Calculated properties

HSE06 run on PdPtAgZn (space group I4/mmm, no. 139) finished: minimum optical phonon frequency ω_min at the Γ point (imaginary modes negative) = 87.91 cm-1
MACE-MPA-0 (machine-learned potential) run on Ba2CrNbO6 (space group Fm-3m) (remark: not the ground state) finished: V/N = 14 Å^3/atom
PET-MAD-S 1.6 (machine-learned potential) run on TaNb2 (space group Cmmm, no. 65) finished: bulk modulus B0 = 116 GPa
HSE06+D3(BJ) run on VSe2 (space group P6_3/mmc, no. 194), using the VS2 cell parameters finished: minimum optical phonon frequency ω_min at the Γ point (imaginary modes negative) = 53.08 cm-1